{"formula": "CuReF₆", "sg": "P1̄", "xc": "r2SCAN", "electron m* at 17° relative to [101̄] [mₑ]": 2.2, "electron m* at 22° relative to [101] [mₑ]": 5.6}
{"formula": "AgMnCl₄", "sg": "C2/c", "xc": "r2SCAN+U+rVV10", "electron effective mass along a direction 8° from [100] [mₑ]": 2.8, "effective electron mass at 8° to the ab-plane normal [mₑ]": 7.7, "electron effective mass along b [mₑ]": 23}
{"formula": "Cs₃Ag₂UBr₉", "sg": "P3̄m1", "xc": "r2SCAN+U", "in-plane (ab) electron effective mass [mₑ]": 6.8, "m_e* along c [mₑ]": 38}
{"formula": "LuBr₂Cl", "sg": "C2/m", "xc": "r2SCAN+rVV10", "electron effective mass along a direction 12° from [100] [mₑ]": 0.93, "electron effective mass along b [mₑ]": 1.2, "effective electron mass at 12° to the ab-plane normal [mₑ]": 1.7}
{"formula": "Li₂TiS₃", "sg": "C2/m", "xc": "r2SCAN", "conduction-band effective mass along the bc-plane normal [mₑ]": 0.92, "electron effective mass along b [mₑ]": 1.5, "m_e* along c [mₑ]": 1.6}
{"formula": "Ra₃Si₆O₉N₄", "sg": "P3", "xc": "r2SCAN", "in-plane (ab) electron effective mass [mₑ]": 0.40, "m_e* along c [mₑ]": 0.36}
{"formula": "RbMnScSe₃", "sg": "Cmcm", "xc": "r2SCAN+rVV10", "m_e* along c [mₑ]": 0.79, "electron mass parallel to the a-axis [mₑ]": 1.6}
{"formula": "C17H20O2", "sg": "P-1", "xc": "r2SCAN+rVV10", "electron m* at 7° relative to [11̄0] [mₑ]": 13, "electron mass in a direction 25° away from the perpendicular to the b–c plane [mₑ]": 21, "effective electron mass at 6° to the c direction [mₑ]": 42}